Computed values

DFT (r2SCAN) run on NiCu₆Al₈ (Pm3̄m, No. 221) finished: magnetization M = 0.00 μB per atom
DFT (r2SCAN) run on LiMgHf₂B₅ (R3m, No. 160) finished: ΔH_f = -0.75 eV per atom